When Pb3SiGe8 [P1] is calculated with PBEsol, the bulk modulus is 53 GPa.